Compound  Symmetry  Method  Theoretical E_gap [eV]
Cu2Se3Si  Cc  B3LYP  1.55
CuHgInTe3  C222_1  HSE06+D3  0.81
Ba4O12Sn3Ti  P4/mmm  hybrid DFT (HSE06)  2.82
defect chalcopyrite CdGa2Te4  I-4  r2SCANh  2.11